the reaction BF* + H* → HF* + B* on Mo(321) by optB88-vdW//rev-vdW-DF2 (remark: the same calculation in rev-vdW-DF2 missed its lab check; only an estimate, as no saddle converged) => activation energy relative to the separately adsorbed reactants 1.74 eV